With DFT (r2SCAN), we obtain for antipolar orthorhombic (Pbca) Hf0.5Zr0.5O2 with Se on 3.12% of the anion sites (unstressed, disorder represented by a single Hf16Zr16O62Se2 quasirandom cell) (remark: not checked against measurements) a theoretical energy gap (counting any defect levels) of 2.47 eV.
Calculations on cation-deficient wurtzite Zn0.67Mg0.33O with 4.17% of cation sites vacant to compensate In on 8.33% of cation sites (unstressed, disorder represented by a single Zn26Mg16In4O48 quasirandom cell) with HSE06 on r2SCAN+rVV10 geometries (remark: this method missed its lab check) yield a theoretical energy gap (counting any defect levels) of 2.87 eV.
Calculations on polar Pca2₁ Hf0.5Zr0.5O2 with cation-site fractions of 6.25% La and 3.12% W (unstressed, disorder represented by a single Zr15Hf14La2WO64 quasirandom cell) with HSE06 on r2SCAN+rVV10 geometries (remark: not checked against measurements) yield a theoretical energy gap (counting any defect levels) of 4.02 eV.
Calculations on layered hexagonal (held flat) Zn0.67Mg0.33O with S on 2.08% of the anion sites (stress-free, one quasi-random Zn32Mg16O47S cell) with HSE06 on r2SCAN+rVV10 geometries (remark: this method missed its lab check) yield a theoretical energy gap (counting any defect levels) of 3.15 eV.
Calculations on α-PbO2-structured TiO2 with 1 Ga_Ti and 1 P_Ti substitutions in 8 formula units (stress-free C2 structure, lowest-energy arrangement identified) with HSE06 on r2SCAN+rVV10 geometries (remark: not checked against measurements; the α-PbO2-type cell's phonons weren't tested) yield a theoretical energy gap of 3.93 eV.
With HSE06 on r2SCAN+rVV10 geometries, we obtain for a periodically repeated stack of (100)-oriented TiO2 and SiO2 layers on a common anatase lattice (P1 phase, 2/1 stacking of cation planes, no applied stress) (remark: not checked against measurements) a theoretical energy gap of 3.78 eV.
With HSE06 on r2SCAN+rVV10 geometries, we obtain for polar orthorhombic (Pca21) HfO2 with La on 6.25% of the cation sites and compensating vacancies on 1.56% of the O sites ((111) film at -1% biaxial strain, one quasi-random Hf30La2O63 cell, lowest unconstrained path found for polarization reversal in 32 formula units) a theoretical energy gap (at the transition state) of 5.14 eV.
With HSE06 on r2SCAN+rVV10 geometries, we obtain for cation-deficient wurtzite Al0.75Sc0.25N with 2.08% of cation sites vacant to compensate Si on 6.25% of cation sites ((0001)-oriented film at 0% biaxial strain, single Al32Sc12Si3N48 special quasirandom structure, lowest unconstrained polarization-switching path found for 48 formula units) a theoretical energy gap (at the transition state) of 4.02 eV.
With HSE06 on r2SCAN+rVV10 geometries, we obtain for polar orthorhombic (Pca21) HfO2 with Ca on 3.12% of the cation sites and W on 3.12% of the cation sites (stress-free, one quasi-random Hf30CaWO64 cell, uniform polarization reversal through the tetragonal structure) a theoretical energy gap (at the transition state) of 4.24 eV.
Calculations on a bilayer of PtSSe (Se-Pt-S from the bottom) on SnS2 in AbC BaC stacking (sites lettered from the bottom, anions in capitals, strained to a common lattice) with rev-vdW-DF2 with spin-orbit coupling (remark: not checked against measurements; rough, as the gap is nearly or fully closed) yield a theoretical energy gap of 0.14 eV.
Calculations on Sr-doped polar orthorhombic ZrO2 (Pca2₁) with Sr on 6.25% of cation sites and charge-compensating vacancies on 3.12% of O sites (in-plane lattice fixed to the polar phase's (111) plane at 0% biaxial strain, most stable orientation of this phase, one Zr30Sr2O62 special quasirandom structure) with HSE06 on r2SCAN+rVV10 geometries (remark: not checked against measurements) yield a theoretical energy gap (counting any defect levels) of 5.04 eV.
Calculations on polar Pca2₁ Hf0.5Zr0.5O2 with cation-site fractions of 6.25% Sr and 12.5% Nb (unstressed, one Hf13Zr13Nb4Sr2O64 SQS, uniform polarization inversion, polar → tetragonal → reversed polar) with HSE06 on r2SCAN+rVV10 geometries yield a theoretical energy gap (at the transition state) of 4.54 eV.
Calculations on wurtzite-structure AlN with an overall cation-site Y fraction of 8.33% and the dopants filling adjacent cation layers along c in turn (free of stress, Al44Y4N48 per cell, coherent 180° polarization switching through the hexagonal layered form) with HSE06 on r2SCAN+rVV10 geometries yield a theoretical energy gap (at the transition state) of 3.82 eV.
With rev-vdW-DF2 with spin-orbit coupling, we obtain for a bilayer of α-In2Se3-type Al2Te3 (fourfold side down) in AbBcA CaAbC stacking (stacking notation starts at the bottom, capitals mark anions) (remark: not checked against measurements; rough, as the gap is nearly or fully closed) a theoretical energy gap of 0.01 eV.
With r2SCAN+rVV10, we obtain for P21/c monoclinic ZrO2 with cation-site V (3.12%) and anion-site N (1.56%) (unstressed, disorder represented by a single Zr31VO63N quasirandom cell) (remark: not checked against measurements) a theoretical energy gap (counting any defect levels) of 2.61 eV.
With HSE06 on r2SCAN+rVV10 geometries, we obtain for wurtzite-phase Al0.67Sc0.33N in which phosphorus occupies 4.17% of the anion positions (unstressed, disorder represented by a single Al32Sc16P2N46 quasirandom cell) (remark: this method missed its lab check) a theoretical energy gap (counting any defect levels) of 3.35 eV.